Simulation summary

Crystal	Case	Functional	Remark	Quadrupole coupling C_Q of ¹⁷O [MHz]	Field-gradient asymmetry η
low-density amorphous InGaZnO4 (5.24 g/cm³)	O atom (bonded to 2 Ga and 1 Zn; 2.63 Å from the defect) at an O vacancy holding one H (charge -1; as H on metal; the missing O was bonded to 2 Ga and 1 Zn; nearest metals Ga at 1.8 Å, Ga at 1.9 Å, Zn at 2.4 Å, Zn at 3.1 Å and Zn at 3.3 Å)	DFT (r2SCAN)	such values missed their lab check; a learned potential made the glass; metals trap two of the electrons, and in HSE06 such forms are almost never as stable as charge +1	5.47	0.82